DFT results

- N substituting for O near the a-HfO$_{2}$/a-In$_{3}$GaZn$_{2}$O$_{8}$ interface, site with 3 In and 1 Zn neighbors in amorphous In$_{3}$GaZn$_{2}$O$_{8}$, 2.6 Å away from interface 1: hybrid DFT (HSE06) (remark: one site in one model; a metastable level; the glass itself may hold the carrier; includes a wider rearrangement of the stack; this method missed its lab check; includes rebonding) vertical defect level above the valence band edge of amorphous In$_{3}$GaZn$_{2}$O$_{8}$, charge state +1 to +2 -0.02 eV, reorganisation energy released in charge state +2 after vertical charge transition from +1 1.56 eV, ΔQ = (Σ m$_{i}$ ΔR_i²)^½ between charge states +2 and +1 13.3 amu^½ Å